Calculated properties

When Gd3Mg8Bi8 in R-3m, No. 166 is calculated with r²SCAN+rVV10, the volume is 29 Å³/atom.

When MgNiGa2 in Cmcm is calculated with DFT-r2SCAN, the shear modulus is 45 GPa and the Young's modulus is 116 GPa.

We ran r²SCAN+rVV10 on Eu2AsI in R-3m and found that its density is 6.49 g/cm³, its energy above competing phases is -50 meV/atom, its cohesive energy is 4.00 eV/atom and its states at Fermi level is 0.33 per eV per atom.

We ran DFT-r2SCAN on Cs18Cu5O6Te6 in P1 and found that its density is 4.12 g/cm³, its energy above competing phases is 25 meV/atom and its cohesive energy is 2.94 eV/atom.

When BaPbHgF6 in P3m1 is calculated with DFT-HSE06, the theoretical band gap is 3.6 eV.

We ran DFT-r2SCAN on RbCrS in P4/nmm and found that its density is 3.02 g/cm³, its energy above competing phases is 131 meV/atom, its cohesive energy is 3.21 eV/atom and its states at Fermi level is 0.50 per eV per atom.

When lithium aluminum disulfide (LiAlS2) in P4_32_12, No. 96 is calculated with DFT-r2SCAN, the volume is 20 Å³/atom.

When Li3BiF6 in P6_3/m, No. 176 is calculated with HSEsol, the formation energy is -2.8 eV/atom.

We ran r²SCAN+U on TiVO4 in Cmmm, No. 65 and found that its volume is 10 Å³/atom.

When LiMgFeF6 in Pc is calculated with r²SCAN+U, the density is 3.33 g/cm³ and the energy above competing phases is 38 meV/atom.

When BaCuNbSe4 in I-4, No. 82 is calculated with DFT-r2SCAN, the electronic permittivity by r2SCAN is 7.48.

When AlV2S4 in I41md (transition: Néel) is calculated with r²SCAN fit to orders, Monte Carlo, the Néel temperature by the fit to orders is 219 K.

When Ni6GaGe2 in P-62m, No. 189 is calculated with DFT-r2SCAN, the density is 9.05 g/cm³, the energy above competing phases is 43 meV/atom, the cohesive energy is 4.53 eV/atom and the states at Fermi level is 0.59 per eV per atom.

When Co8O9 in Cm, No. 8 is calculated with r²SCAN+U, the largest atomic moment is 2.73 μB, the magnetisation is 0.00 T and the lead of parallel spins over the best other order is -116 meV per magnetic atom.

When Cs2Ag3HfF12 in R-3m, No. 166 is calculated with DFT-r2SCAN, the volume is 19 Å³/atom.

When CrMn in Pm-3m, No. 221 is calculated with DFT-r2SCAN, the bulk modulus is 86 GPa.